DFT results

GeSeS (I212121) by r2SCAN => crystallographic density D_x 3.87 g/cc, decomposition energy ΔE_d (compound minus competing phases) 10 meV/atom, energy of cohesion 3.47 eV atom⁻¹; vs measured: GeSeS (β): density 3.6 g/cm³ (phase obtained by shock compression)